At the r²SCAN-D4//ωB97X-D3(BJ) level, cleavage of the SnCl2–NH2 bond in gas-phase SnCl2(NH2) (remark: not checked against measurements) shows a bond cleavage energy at 0 K of 1.31 eV.
At the ωB97M-V//ωB97X-D3(BJ) level, the gas-phase dissociation Ge(OH)(Me-amd) → Ge(OH) + Me-amd (Me-amd: N,N'-dimethylacetamidinato) (remark: not checked against measurements) shows a bond cleavage energy at 0 K of 3.63 eV.
At the B2GP-PLYP-D3(BJ)//ωB97X-D3(BJ) level, the gas-phase dissociation Mo(OMe) → Mo + OCH3 (remark: not checked against measurements) shows a bond cleavage energy at 0 K of 3.14 eV.
At the PBE0-D3(BJ)//ωB97X-D3(BJ) level, the gas-phase dissociation TiCl2(NMe2) → TiCl(NMe2) + Cl (remark: not checked against measurements) shows a bond cleavage energy at 0 K of 4.85 eV.